Computed values

compound  theory  remark  computed energy gap of the insulator [eV]
amorphous Hf0.8Ti0.2O2 on monolayer MoS2  dielectric-dependent PBE0  a learned potential made the glass; this method failed its lab check  5.593
interface between Dy$_{0.6}$Ga$_{0.4}$O$_{1.5}$ and Si  dielectric-dependent PBE0  a learned potential made the glass; this method failed its lab check; 4f levels left out  5.335
interface between Sn$_{0.6}$Sc$_{0.4}$O$_{1.8}$ and SiGe$_3$  dielectric-dependent PBE0  a learned potential made the glass; this method failed its lab check  3.973
interface between Ta$_{0.7}$Zr$_{0.3}$O$_{2.35}$ and Si  dielectric-dependent PBE0  a learned potential made the glass; this method failed its lab check  5.544
interface between La$_{0.6}$Si$_{0.4}$O$_{1.03}$N$_{0.44}$ and GaN  dielectric-dependent PBE0  a learned potential made the glass  4.412
amorphous Tm0.7Sc0.3O1.5 on GaN  dielectric-dependent PBE0  a learned potential made the glass; 4f levels left out  5.856
interface between B$_{0.8}$Ca$_{0.2}$O$_{1.4}$ and 4H-SiC  dielectric-dependent PBE0  a learned potential made the glass  8.626
interface between Ti$_{0.8}$Nd$_{0.2}$O$_{1.9}$ and GaN  dielectric-dependent PBE0  a learned potential made the glass; 4f levels left out  4.770